Simulation summary

| Formula | Case | Method | Remark | Result |
|---|---|---|---|---|
| amorphous MoO3 with 4.1 OH per nm² (a model of molybdenum's native oxide) | reaction O-H* + MoO2Cl2 → O-MoO2Cl* + HCl at a full inhibitor layer of aniline (bound by aniline + OH* → C6H6N* + H2O; 2.7 per nm²), less one molecule per cell,, 1.46 nm² cell | r2SCAN+rVV10 | not checked against measurements; one patch of a glass that a learned potential made | net reaction energy with reactants and products at infinite separation -0.23 eV |
| P_Al at the Σ5 (310)[001] STGB of CsCl-type RhAl | segregation site: most compressed Al, boundary area per solute atom = 0.84 nm² | DFT (r2SCAN) | not checked against measurements | energy of the segregated solute minus that of the solute on a substitutional site in bulk RhAl -1.07 eV |